Calculated properties

formula, symmetry, functional, calculated VBM–CBM gap [eV]
triclinic C2H8ClNOSn, "P-1, #2", r2SCAN+D3(BJ), 3.9
Na2LiAu3C6, R32, DSH, 3.8